Relaxed structures from a DFT study of the gas-phase protolysis InHF2 + H2 → InH2F + HF

They can include metastable forms and fragments. Learned potentials proposed many of the starting structures.

The products' complex (2 F, 3 H and 1 In atoms, singlet), relaxed in ωB97X-D3(BJ):
6
pbc="F F F"
In -0.552 0.016 0.631
F 1.325 0.723 0.049
F 0.24 -0.591 -1.479
H -1.676 1.235 0.292
H -0.296 -1.378 1.557
H 0.959 -0.004 -1.051
